Calculated properties

When AlCo2Nd2 in Immm is calculated with DFT-r2SCAN, the Curie temperature (Tc) without the contribution of 4f moments is 345 K.

We ran DFT-r2SCAN on double perovskite Mn2PrBaO6 and found that its Curie temperature (Tc) without the contribution of 4f moments is 343 K, its mean-field ordering temperature excluding 4f moments is 411 K, its Weiss constant θ without 4f-electron moments is 411 K, its width of the magnon spectrum is 101 meV, its quadratic spin-wave dispersion coefficient is 348 meV Å² and its exchange stiffness coefficient is 8.2 pJ/m.